DFT results

Compound & Symmetry & Case & Method & Remark & Result \\
\hline
SiC & F-43m, no. 216 & P substituting for Si at the Si-core Lomer edge dislocation, Burgers vector 1/2⟨110⟩, line along ⟨110⟩, glide plane (001), core structure: 5/7 ring, one defect per 12.3 Å of line & HSE06 on r²SCAN geometries & the same calculation in r2SCAN missed its lab check in Si; the crystal between the cell's cores is strongly sheared & binding energy to the dislocation in charge state +1 (positive = attractive) 0.80 eV \\
InP & F-43m, no. 216 & substitutional N on the P site at the P-core 90° Shockley partial, Burgers vector 1/6⟨112⟩, line along ⟨110⟩, glide plane (111), core structure: glide set, with the double-period reconstruction, one defect per 16.7 Å of line & DFT-r2SCAN & this method missed its lab check in Si & binding energy to the dislocation in charge state 0 (positive = attractive) 0.68 eV \\
Ge & Fd-3m, no. 227 & Na interstitial at the 30° Shockley partial dislocation, Burgers vector 1/6⟨112⟩, line along ⟨110⟩, glide plane (111), core structure: glide set, with its core atoms paired along the line, one defect per 16.1 Å of line & DFT-r2SCAN & this method missed its lab check in Si & binding energy to the dislocation in charge state +1 (positive = attractive) 1.33 eV \\
Si & Fd-3m, no. 227 & Pt on an interstitial site at the Frank sessile partial dislocation of interstitial type, Burgers vector 1/3⟨111⟩, line along ⟨110⟩, fault plane (111), core structure: 5/7 ring, with every atom fourfold, one defect per 15.4 Å of line & dielectric-dependent r²SCAN hybrid on r²SCAN geometries & the same calculation in r2SCAN missed its lab check & binding energy to the dislocation in charge state 0 (positive = attractive) 1.90 eV \\
GaAs & F-43m, no. 216 & Bi substituting for As at the Ga-core vacancy-type Frank partial dislocation, b = 1/3⟨111⟩, line direction ⟨110⟩, stacking fault on (111), lowest-energy core structure found, one defect per 16.0 Å of dislocation line & dielectric-dependent r²SCAN hybrid on r²SCAN geometries & the same calculation in r2SCAN missed its lab check in Si & binding energy to the dislocation in charge state 0 (positive = attractive) 0.76 eV \\
BAs & F-43m, no. 216 & substitutional Ge on the B site at the B-core 30° Shockley partial, Burgers vector 1/6⟨112⟩, line along ⟨110⟩, glide plane (111), core structure: glide set, with its core atoms paired along the line, one defect per 13.5 Å of line & DFT-r2SCAN & this method missed its lab check in Si; includes the potential of a charged line, which depends on the cell & dislocation binding energy for a Fermi level 0.11 eV above the valence band maximum, positive if attractive 0.98 eV; dislocation binding energy for a Fermi level 0.7 eV above the valence band maximum, positive if attractive 0.98 eV \\
GaN & P63mc, no. 186 & yttrium on the gallium sublattice at a threading screw dislocation with b = [0001], b = [0001], line direction [0001], lowest-energy core found, one defect every 10.4 Å along the line & HSE06 on r²SCAN geometries & the same calculation in r2SCAN missed its lab check in Si & dislocation binding energy for a Fermi level 1.36 eV above the valence band maximum, positive if attractive 1.60 eV; dislocation binding energy for a Fermi level 3.07 eV above the valence band maximum, positive if attractive 1.82 eV \\
Al & Fm-3m, no. 225 & Al-site Au impurity at the 60° dislocation (b = 1/2⟨110⟩), b = 1/2⟨110⟩, line direction ⟨110⟩, slip plane (111), defect spacing of 8.5 Å along the line & DFT-PBEsol & the same calculation in r2SCAN missed its lab check & binding energy to the dislocation (positive = attractive) 0.14 eV \\